Calculated properties

We ran G0W0@ωB97X-D3(BJ)//ωB97X-D3(BJ) on gaseous BiCl (name: bismuth monochloride) (remark: not checked against measurements) and found that its binding energy of occupied level 7 (counted from the highest, with levels of like energy grouped) is 24.4 eV. When gaseous SiCl2(NH2) (name: amidodichlorosilicon) is calculated with G0W0@ωB97X-D3(BJ)//ωB97X-D3(BJ) (remark: not checked against measurements), the binding energy of occupied level 7 (counted from the highest, with levels of like energy grouped) is 12.9 eV, the binding energy of occupied level 8 (counted from the highest, with levels of like energy grouped) is 13.4 eV, the binding energy of occupied level 9 (counted from the highest, with levels of like energy grouped) is 13.9 eV, the binding energy of occupied level 10 (counted from the highest, with levels of like energy grouped) is 14.2 eV, the binding energy of occupied level 11 (counted from the highest, with levels of like energy grouped) is 14.7 eV and the binding energy of occupied level 12 (counted from the highest, with levels of like energy grouped) is 15.1 eV. We ran G0W0@ωB97X-D3(BJ)//ωB97X-D3(BJ) on gaseous Mn(MeCp)(CO)3 (name: tricarbonyl(methylcyclopentadienyl)manganese) (remark: not checked against measurements) and found that its binding energy of occupied level 7 (counted from the highest, with levels of like energy grouped) is 14.4 eV, its binding energy of occupied level 8 (counted from the highest, with levels of like energy grouped) is 15.0 eV, its binding energy of occupied level 9 (counted from the highest, with levels of like energy grouped) is 15.1 eV, its binding energy of occupied level 10 (counted from the highest, with levels of like energy grouped) is 15.4 eV, its binding energy of occupied level 11 (counted from the highest, with levels of like energy grouped) is 15.7 eV and its binding energy of occupied level 12 (counted from the highest, with levels of like energy grouped) is 16.0 eV. We ran G0W0@ωB97X-D3(BJ)//ωB97X-D3(BJ) on gaseous TaOI2 (name: diiodooxotantalum) (remark: not checked against measurements) and found that its binding energy of occupied level 7 (counted from the highest, with levels of like energy grouped) is 12.5 eV, its binding energy of occupied level 8 (counted from the highest, with levels of like energy grouped) is 12.7 eV, its binding energy of occupied level 9 (counted from the highest, with levels of like energy grouped) is 13.0 eV, its binding energy of occupied level 10 (counted from the highest, with levels of like energy grouped) is 13.0 eV, its binding energy of occupied level 11 (counted from the highest, with levels of like energy grouped) is 21.3 eV and its binding energy of occupied level 12 (counted from the highest, with levels of like energy grouped) is 27.8 eV. When gaseous BFBr (name: bromofluoroboron) is calculated with G0W0@ωB97X-D3(BJ)//ωB97X-D3(BJ) (remark: not checked against measurements), the binding energy of occupied level 7 (counted from the highest, with levels of like energy grouped) is 17.5 eV, the binding energy of occupied level 8 (counted from the highest, with levels of like energy grouped) is 17.8 eV, the binding energy of occupied level 9 (counted from the highest, with levels of like energy grouped) is 20.2 eV, the binding energy of occupied level 10 (counted from the highest, with levels of like energy grouped) is 25.2 eV and the binding energy of occupied level 11 (counted from the highest, with levels of like energy grouped) is 39.0 eV. When gaseous CF2ClBr (name: bromochlorodifluoromethane) is calculated with G0W0@ωB97X-D3(BJ)//ωB97X-D3(BJ), the binding energy of occupied level 7 (counted from the highest, with levels of like energy grouped) is 16.9 eV and the binding energy of occupied level 8 (counted from the highest, with levels of like energy grouped) is 19.2 eV. When gaseous WFCl3 (name: trichlorofluorotungsten) is calculated with G0W0@ωB97X-D3(BJ)//ωB97X-D3(BJ) (remark: not checked against measurements), the binding energy of occupied level 7 (counted from the highest, with levels of like energy grouped) is 14.1 eV, the binding energy of occupied level 8 (counted from the highest, with levels of like energy grouped) is 14.4 eV, the binding energy of occupied level 9 (counted from the highest, with levels of like energy grouped) is 16.0 eV, the binding energy of occupied level 10 (counted from the highest, with levels of like energy grouped) is 16.3 eV, the binding energy of occupied level 11 (counted from the highest, with levels of like energy grouped) is 16.9 eV and the binding energy of occupied level 12 (counted from the highest, with levels of like energy grouped) is 25.2 eV. We ran G0W0@ωB97X-D3(BJ)//ωB97X-D3(BJ) on gaseous SbO2 (name: antimony dioxide) (remark: not checked against measurements) and found that its binding energy of occupied level 7 (counted from the highest, with levels of like energy grouped) is 13.7 eV, its binding energy of occupied level 8 (counted from the highest, with levels of like energy grouped) is 14.9 eV, its binding energy of occupied level 9 (counted from the highest, with levels of like energy grouped) is 17.4 eV, its binding energy of occupied level 10 (counted from the highest, with levels of like energy grouped) is 28.0 eV, its binding energy of occupied level 11 (counted from the highest, with levels of like energy grouped) is 28.8 eV and its binding energy of occupied level 12 (counted from the highest, with levels of like energy grouped) is 30.7 eV. We ran G0W0@ωB97X-D3(BJ)//ωB97X-D3(BJ) on gaseous WOCl4(AsH3) (name: (arsine)tetrachlorooxotungsten) (remark: not checked against measurements) and found that its binding energy of occupied level 7 (counted from the highest, with levels of like energy grouped) is 14.0 eV, its binding energy of occupied level 8 (counted from the highest, with levels of like energy grouped) is 14.2 eV, its binding energy of occupied level 9 (counted from the highest, with levels of like energy grouped) is 14.6 eV, its binding energy of occupied level 10 (counted from the highest, with levels of like energy grouped) is 14.9 eV, its binding energy of occupied level 11 (counted from the highest, with levels of like energy grouped) is 14.9 eV and its binding energy of occupied level 12 (counted from the highest, with levels of like energy grouped) is 15.1 eV. When gaseous IrCp(CNMe) (name: (cyclopentadienyl)(methyl isocyanide)iridium) is calculated with G0W0@ωB97X-D3(BJ)//ωB97X-D3(BJ) (remark: not checked against measurements; a ground state's spin is unsure), the binding energy of occupied level 7 (counted from the highest, with levels of like energy grouped) is 9.4 eV, the binding energy of occupied level 8 (counted from the highest, with levels of like energy grouped) is 9.9 eV, the binding energy of occupied level 9 (counted from the highest, with levels of like energy grouped) is 10.3 eV, the binding energy of occupied level 10 (counted from the highest, with levels of like energy grouped) is 12.4 eV, the binding energy of occupied level 11 (counted from the highest, with levels of like energy grouped) is 12.9 eV and the binding energy of occupied level 12 (counted from the highest, with levels of like energy grouped) is 13.1 eV. We ran G0W0@ωB97X-D3(BJ)//ωB97X-D3(BJ) on gaseous Si(O)Me (name: methyloxosilicon) (remark: not checked against measurements) and found that its binding energy of occupied level 7 (counted from the highest, with levels of like energy grouped) is 15.3 eV, its binding energy of occupied level 8 (counted from the highest, with levels of like energy grouped) is 15.5 eV, its binding energy of occupied level 9 (counted from the highest, with levels of like energy grouped) is 15.8 eV, its binding energy of occupied level 10 (counted from the highest, with levels of like energy grouped) is 23.6 eV and its binding energy of occupied level 11 (counted from the highest, with levels of like energy grouped) is 28.4 eV. We ran G0W0@ωB97X-D3(BJ)//ωB97X-D3(BJ) on gaseous RhCp(CO)(PMe3) (name: carbonyl(cyclopentadienyl)(trimethylphosphine)rhodium) (remark: not checked against measurements) and found that its binding energy of occupied level 7 (counted from the highest, with levels of like energy grouped) is 10.9 eV, its binding energy of occupied level 8 (counted from the highest, with levels of like energy grouped) is 12.2 eV, its binding energy of occupied level 9 (counted from the highest, with levels of like energy grouped) is 12.9 eV, its binding energy of occupied level 10 (counted from the highest, with levels of like energy grouped) is 13.2 eV, its binding energy of occupied level 11 (counted from the highest, with levels of like energy grouped) is 13.7 eV and its binding energy of occupied level 12 (counted from the highest, with levels of like energy grouped) is 13.9 eV. When gaseous NbFCl2 (name: dichlorofluoroniobium) is calculated with G0W0@ωB97X-D3(BJ)//ωB97X-D3(BJ) (remark: not checked against measurements), the binding energy of occupied level 7 (counted from the highest, with levels of like energy grouped) is 13.5 eV, the binding energy of occupied level 8 (counted from the highest, with levels of like energy grouped) is 16.1 eV, the binding energy of occupied level 9 (counted from the highest, with levels of like energy grouped) is 16.7 eV, the binding energy of occupied level 10 (counted from the highest, with levels of like energy grouped) is 24.7 eV and the binding energy of occupied level 11 (counted from the highest, with levels of like energy grouped) is 36.2 eV. We ran G0W0@ωB97X-D3(BJ)//ωB97X-D3(BJ) on gaseous MoCp(allyl) (name: (allyl)(cyclopentadienyl)molybdenum) (remark: not checked against measurements; a ground state's spin is unsure) and found that its binding energy of occupied level 7 (counted from the highest, with levels of like energy grouped) is 9.6 eV, its binding energy of occupied level 8 (counted from the highest, with levels of like energy grouped) is 10.3 eV, its binding energy of occupied level 9 (counted from the highest, with levels of like energy grouped) is 12.6 eV, its binding energy of occupied level 10 (counted from the highest, with levels of like energy grouped) is 13.3 eV, its binding energy of occupied level 11 (counted from the highest, with levels of like energy grouped) is 13.4 eV and its binding energy of occupied level 12 (counted from the highest, with levels of like energy grouped) is 14.0 eV. When gaseous PEt (name: ethylphosphorus) is calculated with G0W0@ωB97X-D3(BJ)//ωB97X-D3(BJ) (remark: not checked against measurements), the binding energy of occupied level 7 (counted from the highest, with levels of like energy grouped) is 14.9 eV, the binding energy of occupied level 8 (counted from the highest, with levels of like energy grouped) is 15.9 eV, the binding energy of occupied level 9 (counted from the highest, with levels of like energy grouped) is 16.8 eV, the binding energy of occupied level 10 (counted from the highest, with levels of like energy grouped) is 18.2 eV, the binding energy of occupied level 11 (counted from the highest, with levels of like energy grouped) is 21.1 eV and the binding energy of occupied level 12 (counted from the highest, with levels of like energy grouped) is 21.3 eV. When gaseous POBr2 (name: dibromooxophosphorus) is calculated with G0W0@ωB97X-D3(BJ)//ωB97X-D3(BJ) (remark: not checked against measurements), the binding energy of occupied level 7 (counted from the highest, with levels of like energy grouped) is 12.3 eV, the binding energy of occupied level 8 (counted from the highest, with levels of like energy grouped) is 12.5 eV, the binding energy of occupied level 9 (counted from the highest, with levels of like energy grouped) is 12.5 eV, the binding energy of occupied level 10 (counted from the highest, with levels of like energy grouped) is 13.8 eV, the binding energy of occupied level 11 (counted from the highest, with levels of like energy grouped) is 14.5 eV and the binding energy of occupied level 12 (counted from the highest, with levels of like energy grouped) is 14.6 eV. When gaseous NSi2H6 (name: disilylaminyl radical) is calculated with G0W0@ωB97X-D3(BJ)//ωB97X-D3(BJ) (remark: not checked against measurements), the binding energy of occupied level 7 (counted from the highest, with levels of like energy grouped) is 13.5 eV, the binding energy of occupied level 8 (counted from the highest, with levels of like energy grouped) is 13.5 eV, the binding energy of occupied level 9 (counted from the highest, with levels of like energy grouped) is 13.7 eV, the binding energy of occupied level 10 (counted from the highest, with levels of like energy grouped) is 13.9 eV, the binding energy of occupied level 11 (counted from the highest, with levels of like energy grouped) is 14.2 eV and the binding energy of occupied level 12 (counted from the highest, with levels of like energy grouped) is 17.1 eV. When gaseous Cr(PF3) (name: (trifluorophosphine)chromium) is calculated with G0W0@ωB97X-D3(BJ)//ωB97X-D3(BJ) (remark: not checked against measurements), the binding energy of occupied level 7 (counted from the highest, with levels of like energy grouped) is 16.8 eV, the binding energy of occupied level 8 (counted from the highest, with levels of like energy grouped) is 17.9 eV, the binding energy of occupied level 9 (counted from the highest, with levels of like energy grouped) is 19.0 eV, the binding energy of occupied level 10 (counted from the highest, with levels of like energy grouped) is 19.9 eV, the binding energy of occupied level 11 (counted from the highest, with levels of like energy grouped) is 23.0 eV and the binding energy of occupied level 12 (counted from the highest, with levels of like energy grouped) is 38.8 eV. We ran G0W0@ωB97X-D3(BJ)//ωB97X-D3(BJ) on gaseous AlMe(NEt2) (name: (diethylamido)(methyl)aluminium) (remark: not checked against measurements) and found that its binding energy of occupied level 7 (counted from the highest, with levels of like energy grouped) is 12.2 eV, its binding energy of occupied level 8 (counted from the highest, with levels of like energy grouped) is 12.8 eV, its binding energy of occupied level 9 (counted from the highest, with levels of like energy grouped) is 13.0 eV, its binding energy of occupied level 10 (counted from the highest, with levels of like energy grouped) is 13.5 eV, its binding energy of occupied level 11 (counted from the highest, with levels of like energy grouped) is 13.8 eV and its binding energy of occupied level 12 (counted from the highest, with levels of like energy grouped) is 14.0 eV. We ran G0W0@ωB97X-D3(BJ)//ωB97X-D3(BJ) on gaseous V(OMe)3 (name: trimethoxovanadium) (remark: not checked against measurements) and found that its binding energy of occupied level 7 (counted from the highest, with levels of like energy grouped) is 11.1 eV, its binding energy of occupied level 8 (counted from the highest, with levels of like energy grouped) is 11.2 eV, its binding energy of occupied level 9 (counted from the highest, with levels of like energy grouped) is 14.5 eV, its binding energy of occupied level 10 (counted from the highest, with levels of like energy grouped) is 15.0 eV, its binding energy of occupied level 11 (counted from the highest, with levels of like energy grouped) is 15.1 eV and its binding energy of occupied level 12 (counted from the highest, with levels of like energy grouped) is 15.3 eV. When gaseous Si(nPr)(OMe) (name: methoxo(propyl)silicon) is calculated with G0W0@ωB97X-D3(BJ)//ωB97X-D3(BJ), the binding energy of occupied level 7 (counted from the highest, with levels of like energy grouped) is 13.1 eV, the binding energy of occupied level 8 (counted from the highest, with levels of like energy grouped) is 14.0 eV, the binding energy of occupied level 9 (counted from the highest, with levels of like energy grouped) is 15.1 eV, the binding energy of occupied level 10 (counted from the highest, with levels of like energy grouped) is 15.2 eV, the binding energy of occupied level 11 (counted from the highest, with levels of like energy grouped) is 15.9 eV and the binding energy of occupied level 12 (counted from the highest, with levels of like energy grouped) is 17.3 eV. We ran G0W0@ωB97X-D3(BJ)//ωB97X-D3(BJ) on gaseous Mo(EtCp)H2 (name: (ethylcyclopentadienyl)dihydridomolybdenum) (remark: not checked against measurements) and found that its binding energy of occupied level 7 (counted from the highest, with levels of like energy grouped) is 9.8 eV, its binding energy of occupied level 8 (counted from the highest, with levels of like energy grouped) is 9.8 eV, its binding energy of occupied level 9 (counted from the highest, with levels of like energy grouped) is 10.3 eV, its binding energy of occupied level 10 (counted from the highest, with levels of like energy grouped) is 10.3 eV, its binding energy of occupied level 11 (counted from the highest, with levels of like energy grouped) is 10.8 eV and its binding energy of occupied level 12 (counted from the highest, with levels of like energy grouped) is 12.6 eV. When gaseous Cu(O2CH)2 (name: bis(formato)copper) is calculated with G0W0@ωB97X-D3(BJ)//ωB97X-D3(BJ) (remark: not checked against measurements), the binding energy of occupied level 7 (counted from the highest, with levels of like energy grouped) is 12.5 eV, the binding energy of occupied level 8 (counted from the highest, with levels of like energy grouped) is 12.5 eV, the binding energy of occupied level 9 (counted from the highest, with levels of like energy grouped) is 12.6 eV, the binding energy of occupied level 10 (counted from the highest, with levels of like energy grouped) is 13.0 eV, the binding energy of occupied level 11 (counted from the highest, with levels of like energy grouped) is 13.0 eV and the binding energy of occupied level 12 (counted from the highest, with levels of like energy grouped) is 13.7 eV. When gaseous SiF2I (name: difluoroiodosilyl radical) is calculated with G0W0@ωB97X-D3(BJ)//ωB97X-D3(BJ) (remark: not checked against measurements), the binding energy of occupied level 7 (counted from the highest, with levels of like energy grouped) is 16.3 eV, the binding energy of occupied level 8 (counted from the highest, with levels of like energy grouped) is 17.0 eV, the binding energy of occupied level 9 (counted from the highest, with levels of like energy grouped) is 17.2 eV, the binding energy of occupied level 10 (counted from the highest, with levels of like energy grouped) is 18.0 eV, the binding energy of occupied level 11 (counted from the highest, with levels of like energy grouped) is 19.6 eV and the binding energy of occupied level 12 (counted from the highest, with levels of like energy grouped) is 22.1 eV.